Calculated properties

1. rhombohedral CdSnSSe [R3m, #160]: DFT (LDA) enthalpy of formation -0.46 eV/atom
2. orthorhombic Na6GeTe [Pmmm, #47]: DFT-PBEsol enthalpy of formation -0.24 eV/atom